DFT results

According to r2SCAN, Zr3Cu4Ge2 [P-62m] has a total magnetic moment per atom of 0.00 μ_B/atom.
According to r²SCAN+rVV10, rhombohedral RbHgBr₃ (rubidium mercury bromide) [R3̄c] has a total magnetic moment per atom of 0.00 μ_B/atom.
According to r2SCAN, rhombohedral Cs₄CaMg₃F₁₂ (cesium calcium magnesium fluoride) [R3̄m] has a total magnetic moment per atom of 0.00 μ_B/atom.
According to r2SCAN, Pt2BeSi3 [P-4m2] has a total magnetic moment per atom of 0.00 μ_B/atom.